compound, space group, system, theory, calculated E_gap [eV]
Mg3Pd2Au4Zn3, Imm2, -, r²SCAN, 0.00
Co2Pd2Ni5, -, "(100) film, about 10 Å thick (on the ordered crystal's own axes), with Pt for the outermost Co", PBEsol+DMFT, 0.00
rhombohedral Nb7Rh6, R-3m, -, HSE, 0.00
Ta3WC3, R3m, "(11-20) surface, 6.1 Å film", GGA-PBEsol, 0.00
Mg3TaPd4, P4/mmm, "(110) surface, 6.2 Å film", HSE, 0.00
monoclinic Ag2S6Sc2Sn, C2/m, "(010) slab, 11.2 Å film", r²SCAN+rVV10, 1.26
Rh2SnY3, -, "(101) surface slab, about 10 Å thick (on the ordered crystal's own axes), with Ir for the outermost Rh", GGA-PBEsol, 0.00
Ra2MgF6, I4/mmm, "(100) surface, 4.1 Å film", HSE12, 8.40
In4PAs2Sb, I-42m, "(100) surface, 6.1 Å film", GGA-PBEsol, 0.00
Mn3Si2, R-3m, -, GGA-PBEsol, 0.00
orthorhombic CdMgO10Zn8, Cmmm, -, HSE, 1.51
tetragonal GeS2SiY4, I-4m2, "(100) slab, 14.1 Å film", SG4, 0.00
AlBiO3, -, "(100) surface slab, about 8 Å thick (on the ordered crystal's own axes), with La for the outermost Bi", HSEsol, 3.86
orthorhombic Cs2PdS2, Cmc21, -, HSE, 2.23
hexagonal AgPdZr, P63/mmc, "(11-20) slab, 9.4 Å film", HSE12s, 0.00
Tm2Au2In, P4/mbm, -, HSE, 0.00